Computed values

compound  symmetry  system  functional  remark  result
β-Ga2O3  -  calcium dopant on a gallium site next to interstitial hydrogen  PBE0  -  transition level above valence band (+1/0) 0.86 eV
CaCuSe2TeY  Cmcm  samarium dopant on a calcium site  r²SCAN+rVV10 with HSE06 band edges  4f levels left out  transition level above valence band (+1/0) 1.42 eV; transition level below conduction band (+1/0) 0.05 eV